Relaxed structures from a DFT study of the gas-phase protolysis Co(Me-amd)2 + HCOOH → Co(Me-amd)(HCOO) + HMe-amd; HMe-amd: N,N'-dimethylacetamidine, Me-amd: N,N'-dimethylacetamidinate

They can include metastable forms and fragments. Learned potentials proposed many of the starting structures.

A free molecule (5 C, 1 Co, 10 H, 2 N and 2 O atoms, quartet), relaxed in ωB97X-D3(BJ):
20
pbc="F F F"
Co 0.451 0.205 -1.514
C 0.545 -2.414 0.488
H 0.988 -2.996 -0.332
H -0.384 -2.929 0.792
H 1.252 -2.454 1.337
N 0.307 -1.064 0.029
C -0.225 -0.111 0.785
C -0.66 -0.275 2.215
H -0.481 -1.29 2.59
H -1.733 -0.046 2.306
H -0.12 0.441 2.853
N -0.337 1.037 0.122
C -0.89 2.229 0.721
H -0.878 3.043 -0.018
H -1.939 2.093 1.045
H -0.309 2.571 1.598
O 1.945 0.71 -2.862
C 1.113 0.494 -3.788
H 1.421 0.629 -4.844
O -0.066 0.127 -3.523

A free molecule (5 C, 1 Co, 10 H, 2 N and 2 O atoms, doublet), relaxed in ωB97X-D3(BJ):
20
pbc="F F F"
Co -0.025 -0.378 1.449
C -2.162 -0.887 -0.822
H -1.855 -1.783 -1.394
H -2.897 -1.208 -0.071
H -2.676 -0.2 -1.519
N -1.055 -0.247 -0.156
C -0.051 0.356 -0.783
C -0.023 0.674 -2.251
H 0.833 1.311 -2.51
H 0.043 -0.259 -2.833
H -0.952 1.184 -2.546
N 0.913 0.591 0.091
C 2.161 1.261 -0.175
H 2.771 1.246 0.739
H 2.747 0.77 -0.973
H 2.014 2.319 -0.457
O -0.947 -1.431 2.855
C 0.054 -1.203 3.594
H 0.09 -1.596 4.629
O 1.014 -0.519 3.134

The products' complex (9 C, 1 Co, 20 H, 4 N and 2 O atoms, quartet), relaxed in ωB97X-D3(BJ):
36
pbc="F F F"
Co 1.124 -0.031 -0.012
C -1.866 -2.607 -2.379
H -1.498 -3.586 -2.045
H -2.899 -2.494 -2.013
H -1.877 -2.611 -3.482
N -0.978 -1.6 -1.833
C -1.057 -0.276 -2.033
C -2.175 0.269 -2.884
H -1.757 0.732 -3.791
H -2.715 1.055 -2.337
H -2.89 -0.503 -3.187
N -0.166 0.505 -1.489
C -0.236 1.94 -1.742
H 0.624 2.424 -1.261
H -0.202 2.179 -2.818
H -1.146 2.394 -1.314
C 1.607 2.866 1.696
H 0.794 3.504 2.094
H 2.429 2.88 2.438
H 1.989 3.359 0.789
N 1.168 1.533 1.364
C 0.651 0.72 2.278
C 0.435 1.147 3.708
H 1.403 1.387 4.175
H -0.059 0.37 4.304
H -0.176 2.062 3.742
N 0.365 -0.488 1.804
C -0.176 -1.559 2.603
H -1.192 -1.342 2.988
H 0.462 -1.819 3.469
H -0.249 -2.46 1.976
O 2.856 -0.802 -0.608
C 2.599 -2.021 -0.866
H 3.471 -2.661 -1.127
O 1.463 -2.528 -0.837
H -0.129 -1.937 -1.37

The reactants' complex (9 C, 1 Co, 20 H, 4 N and 2 O atoms, quartet), relaxed in ωB97X-D3(BJ):
36
pbc="F F F"
Co 0.48 0.049 0.193
C 0.969 -2.723 -1.559
H 1.385 -3.189 -0.654
H 0.188 -3.398 -1.951
H 1.781 -2.668 -2.306
N 0.442 -1.421 -1.214
C -0.164 -0.636 -2.08
C -0.355 -0.925 -3.539
H 0.199 -1.816 -3.861
H -0.033 -0.065 -4.145
H -1.43 -1.084 -3.716
N -0.625 0.488 -1.492
C -1.134 1.59 -2.288
H -1.474 2.388 -1.611
H -0.367 2.027 -2.954
H -1.996 1.29 -2.911
C 3.176 1.631 1.337
H 3.113 2.685 1.669
H 3.903 1.12 1.997
H 3.603 1.634 0.323
N 1.891 0.976 1.309
C 1.143 0.836 2.402
C 1.571 1.345 3.753
H 2.529 0.885 4.039
H 0.828 1.129 4.531
H 1.734 2.433 3.709
N 0.005 0.207 2.146
C -1.012 -0.062 3.136
H -1.368 0.853 3.643
H -0.672 -0.771 3.914
H -1.879 -0.513 2.633
O -3.368 -1.322 -2.155
C -3.617 -1.087 -0.996
H -4.53 -1.459 -0.485
O -2.873 -0.37 -0.168
H -2.039 -0.059 -0.649
